Simulation summary

Compound  Space group  Theory  Elastic constant C44 [GPa]  Poisson's ratio (Hill average)  Longitudinal speed of sound in a polycrystal [km/s]  Transverse speed of sound in a polycrystal [km/s]  Elastic Debye temperature [K]
WMoRu6  P-6m2, hexagonal  PET-MAD-S 1.6 (machine-learned potential)  114.3  0.299  5.619  3.010  415.4
FrScSe2  R-3m, rhombohedral  PET-MAD-S 1.6+D3(BJ) (machine-learned potential)  21.57  0.251  3.526  2.034  216.8